Fe₃PdPtNi₇ (Pmmm) / AM05 / mean density of states in a window of roughly ±0.4 eV centred on EF 0.977 states/eV per atom / spin polarisation near the Fermi level -60.60 % / largest atomic spin magnetic moment 2.990 μB
Ta₄Ir₃ (P6/mmm) / HSE06 (remark: doubtful: it includes the strain energy of another functional's geometry) / formation energy from the elements -0.61 eV per atom
CsRbAg₆Se₄ (Cm) / GGA-PBEsol / volume per atom 24.5 Å^3/atom
B2 plutonium monoantimonide / GGA-PBEsol / lattice parameter a 3.701 Å / density ρ 11.98 g cm⁻³ / avg. NN distance rNN 3.206 Å / d_min(Pu–any atom) 3.206 Å; vs measured: PuSb (fcc, Fm-3m): density = 9.86 g/cm³